First-principles data

CsAgO [I4/mmm] by r2SCAN+rVV10 -> electron effective mass m_n* (density of states) 0.46 m_e, conduction band effective density of states N_c at room temperature 7.8e+18 per cm³, energy of the next conduction band above the lowest one 0.13 eV, effective hole mass 2.8 m_e, DOS effective mass m*_DOS (holes) 3.9 m_e, effective DOS N_v (T = 300 K) 1.9e+20 per cm³
SrPd3Al2 [Cmcm] by DFT (r2SCAN) -> enthalpy of formation -0.8 eV per atom
ZrRh4Sn6 [I-42m] by DFT (r2SCAN) -> density of electronic states at ε_F 0.40 per eV per atom
La4PtGa12 [Im-3m] by DFT (r2SCAN) -> density of electronic states at ε_F 0.25 per eV per atom